First-principles data

zincblende gallium monoarsenide, gallium-magnesium pair (Ga$_{As}$–Mg$_{Ga}$); HSE06 hybrid DFT; binding energy (positive if they attract) (Ga_As(+1) + Mg_Ga(-1) + 3 h⁺ → Ga_As–Mg_Ga(+3)) 0.71 eV; binding energy (positive if they attract) (Ga_As(+1) + Mg_Ga(-1) → Ga_As–Mg_Ga(0)) 0.65 eV; binding energy (positive if they attract) (Ga_As(0) + Mg_Ga(-1) → Ga_As–Mg_Ga(-1)) 0.58 eV; binding energy (positive if they attract) (Ga_As(-1) + Mg_Ga(-1) → Ga_As–Mg_Ga(-2)) -0.28 eV
SrTe$_{3}$O$_{8}$ (No. 84), nitrogen substituting for oxygen, site 4j at 0.32 0.95 0; r2SCAN with HSE06 band edges (remark: further charges may be stable); unpaired electrons (charge +3) 0.00; unpaired electrons (charge 0) 1; unpaired electrons (charge -1) 0.00
SrGaAlS$_{4}$ (No. 125), gallium-on-strontium antisite defect; HSE06 hybrid DFT; transition level above valence band (+1/-1) 1.37 eV; transition level below conduction band (+1/-1) 2.37 eV
diindium trioxide, zinc hopping between interstitial positions, bixbyite, +2 charge state; r2SCAN meta-GGA (remark: this method missed its lab check); migration barrier (in all three dimensions) 0.45 eV
tellurantimony (diantimony tritelluride); r2SCAN+rVV10; energy above hull 0.0 meV/atom; cohesive energy 2.75 eV/atom; density 6.33 g/cm³; formation energy with spin-orbit coupling -0.125 eV/atom; vs experimental value: cohesive energy 2.53 eV per atom (heats of formation), density 6.44 g/cm³ (tetradymite), formation enthalpy -56.5 kJ/mol (rhombohedral, 298 K)
iridium(III) fluoride(10-11) (No. 167), a half-occupied layer of Ir termination above F, from the bulk band edges; r2SCAN meta-GGA; electron affinity 5.55 eV
beta-PaH3 (Pm-3n), (110) surface, ending in 2 H over Pa; r2SCAN meta-GGA; work function 2.64 eV
CrTaSe4 (P2/m); r2SCAN+rVV10; nearest neighbours (Cr–Se) 2.53 Å; nearest neighbours (Ta–Se) 2.55 Å
diamond cubic Si (Fd-3m), Te on Si's site next to interstitial Cl; r2SCAN meta-GGA; binding energy (positive if they attract) (Te_Si(0) + Cl_i(+1) → Te_Si–Cl_i(+1)) 0.92 eV
epsilon-molybdic anhydride, antimony substituting for molybdenum; r2SCAN+rVV10 with HSE06 band edges; transition level above valence band (0/-1) 2.06 eV; transition level below conduction band (0/-1) 1.22 eV
GaAlSb2 (P-4m2), (001) surface, ending in half a plane of Ga over Sb, from the bulk band edges; HSE06 hybrid DFT; electron affinity 3.70 eV
Li$_{4}$InAsO$_{6}$ (No. 5), nitrogen substituting for oxygen, site 4c at 0.22 0.3 0.73; r2SCAN with HSE06 band edges; zero phonon line (electron capture at charge 0) 2.52 eV; relaxation energy (electron capture at charge 0) 1.34 eV; mean phonon energy (electron capture at charge 0) 67 meV; lower bound on the Huang Rhys factor (electron capture at charge 0) 19.9; classical barrier to nonradiative capture (electron capture at charge 0) 0.26 eV; emission peak if radiative (electron capture at charge 0) 1.18 eV